First-principles data

crystal & case & theory & remark & BE(Ta 4f7/2) relative to the Fermi edge with single-line experimental calibration [eV] & XPS chemical shift of Ta 4f7/2 from the substrate component [eV] \\
\hline
clean (110) surface of tantalum & surface Ta atom (bonded to H and 10 Ta, and to Si of the adsorbate; 0.1 Å above the adsorbate-free surface's top heavy atom) beside reacted SiH(NMe2)3 (split into C6H18N3Si (on Ta) and H (on Ta)), adsorbed at an areal density of 0.81/nm² & RPBE ΔSCF on r2SCAN+rVV10 geometries & its lab check passed, but had no case like this; other products may be lower & 21.87 & 0.30 \\